Simulation summary

N migration by the interstitial mechanism in Ta (space group Im-3m) (at the highest saddle for diffusion in three dimensions, N next to 4 Ta) was studied in r²SCAN, where its minimum N-Ta distance equals 2.02 angstrom, its N offset from the nearest ideal Ta position equals 1.85 angstrom and its N jump distance equals 1.65 angstrom.